Calculated properties

Within PBEsol, the Σ17 (334)[1$\bar{1}$0] symmetric tilt boundary of a rock-salt MgO bicrystal (remark: from thin grains and few k-points, so it can be tenths of an eV off) is found to have a highest occupied eigenvalue relative to the bulk VBM of 0.48 eV and a lowest empty level relative to the bulk CBM of -0.78 eV. the Σ15 (5-12)[11-2] symmetric tilt grain boundary in diamond-cubic Si was studied in r2SCAN (remark: from thin grains and few k-points, so it can be tenths of an eV off; may depend on the cell's size), where its highest occupied eigenvalue relative to the bulk VBM equals -0.09 eV and its lowest empty level relative to the bulk CBM equals 0.17 eV. Within PBEsol, the Σ9 (771)/(-5-57)[1-10] asymmetric tilt grain boundary in diamond-cubic C (remark: from thin grains and few k-points, so it can be tenths of an eV off; the two grains' band edges are offset, which narrows the gap; a lower structure may exist) is found to have a highest occupied eigenvalue relative to the bulk VBM of -0.31 eV and a lowest empty level relative to the bulk CBM of -1.98 eV. Within r2SCAN, the (001) twin boundary in monoclinic HfO$_{2}$ (remark: from thin grains and few k-points, so it can be tenths of an eV off; may depend on the cell's size) is found to have a highest occupied eigenvalue relative to the bulk VBM of -0.07 eV and a lowest empty level relative to the bulk CBM of 0.14 eV.